DFT results

## B2 ScZn (Pm-3m)
r²SCAN+rVV10 results
magnetic moment: 0.00 μB per atom

## SbAsTeSe2 (R3m, no. 160)
r²SCAN+rVV10 results
magnetic moment: 0.00 μB per atom

## cristobalite-type BAsO4 (I-4)
HSE06 results
theoretical least direct gap: 7.26 eV
theoretical band gap with spin-orbit coupling: 6.83 eV

## indium tin bromide In2SnBr6 (R3, no. 146), (0001) surface
r²SCAN+rVV10 results
semilocal ionisation energy: 6.23 eV
semilocal electron affinity: 4.12 eV

## Al3O3N (R-3m)
an optimally tuned hybrid results
theoretical band gap: 7.25 eV

## hexagonal close-packed Zn(0001)
r2SCAN results
surface energy: 0.39 J/m²
observed: surface energy = 0.575 J/m² (hcp, single crystal, (0001) face, cleavage)

## calcite-type InBO3 (R-3c)
HSE06 results
electronic permittivity: 3.30
lowest optical vibration at Γ: 157 cm⁻¹
highest vibration at Γ, with the longitudinal shift: 1412 cm⁻¹

## manganese ruthenium silicide MnRu6Si5 (Cmmm, no. 65)
r2SCAN results
magnetic moment: 0.00 μB per atom

## SrCa4O5 (C2/m)
r2SCAN results
shear modulus: 75 GPa
Young's modulus: 184 GPa

## Ag16Sn7ReTe8S16(010) (Fmm2, no. 42)
r²SCAN+rVV10 results
surface energy: 0.39 J/m²

## spinel CdAl2S4 (Fd-3m, no. 227)
r2SCAN results
bulk modulus: 88 GPa
observed: CdAl2S4 (defect chalcopyrite, I-4): bulk modulus = 44.6 GPa (second-order Birch-Murnaghan fit, high-pressure X-ray diffraction)

## GeSiO4 (Cmmm, no. 65)
r2SCAN results
volume: 8.5 Å³ per atom

## tetragonal Fe3B(100) (I-4, no. 82)
r2SCAN results
surface energy: 2.63 J/m²

## La9Ni5O19 (Fmm2)
r²SCAN+U results
volume: 14.3 Å³ per atom

## AuTa11N12 (R32)
r2SCAN results
formation energy: -1.08 eV per atom

## praseodymium scandium cobalt antimonide Pr3ScCo8Sb8 (P4/mmm, no. 123)
r2SCAN results
formation energy: -0.37 eV per atom